DFT results

r²SCAN predicts that W3Mo (Fm-3m) has a mass per unit volume of 16.99 g/cc, a decomposition energy ΔE_d (compound minus competing phases) of 2 meV/atom, an atomization energy per atom of 7.39 eV/atom and a density of states at the Fermi level of 0.45 per eV per atom.
r2SCAN+rVV10 gives Ga4Te3S (P63mc) a mass per unit volume of 5.12 g/cc, a decomposition energy ΔE_d (compound minus competing phases) of 58 meV/atom and an atomization energy per atom of 3.29 eV/atom.